According to r2SCAN, NaLi2AgI4 (space group I-42m) has a low-frequency dielectric constant of 5.0.
According to r2SCAN+D3(BJ)-ATM, tetragonal CaMg₂H₆ (space group P4/mmm) (+2.4% biaxial strain in (110), no Poisson relaxation) has a low-frequency dielectric constant of 13.8.
According to PBEsol, LiMgTlO3 (space group Imm2) has a low-frequency dielectric constant of 18.7.
At the PBEsol level, orthorhombic ordered AgBr₀.₅Cl₀.₅ (space group Cmmm) (at the lattice parameters of Na₂BrCl) (remark: doubtful) shows a low-frequency dielectric constant of 12.0.
According to r2SCAN, rhombohedral Be₃CdS₂Se₂ (space group R3m) (at the lattice parameters of Be₃ZnS₂Se₂) has a low-frequency dielectric constant of 8.5.
At the PBEsol level, Li2TaBiO6 (space group R3) shows a low-frequency dielectric constant of 30.9.
According to r2SCAN+D3(BJ), LuSeF (space group P-6m2) has a low-frequency dielectric constant of 17.4.
According to PBEsol, rhombohedral Pb₄CdSTe₄ (space group R3̄m) (remark: doubtful) has a low-frequency dielectric constant of 130.3.